First-principles data

A Zn atom (bonded to 4 O; 3.99 Å from the defect) at interstitial H (charge -1; as a hydroxyl; nearest metals Zn at 2.4 Å, Ga at 2.4 Å, Zn at 2.5 Å, In at 2.7 Å and In at 2.8 Å) in amorphous InGaZnO₄ was studied in r2SCAN (remark: such values missed their lab check; a learned potential made the glass; metals trap two of the electrons, and in HSE06 such forms are almost never as stable as charge +1), where its quadrupole coupling C_Q of ⁶⁷Zn equals 11.9 MHz and its field-gradient asymmetry η equals 0.34.